Mo(CO)6 adsorbed on the (0001) face of β-Si3N4 carrying 6.0 × 10¹⁴ cm⁻² OH and 6.0 × 10¹⁴ cm⁻² NH, coverage 0.67 per nm², intact; rev-vdW-DF2//r2SCAN+rVV10 (remark: not checked against measurements; the surface is metastable, as it has a lower form); adsorption energy (negative if bound) -0.49 eV